Computed values

Task: estimate the r2SCAN result for Ir2 Rh1 W1 (Ama2).
Answer: unscreened plasma energy of the conduction electrons 4.54 eV, smallest principal value of unscreened ħω_p 4.39 eV, α_s (opaque sample) 39 %, luminous transmittance of a 10 nm thick film 9 %, hyperbolic bandwidth 0.00 eV and interband ε_2 averaged over 800–2500 nm 39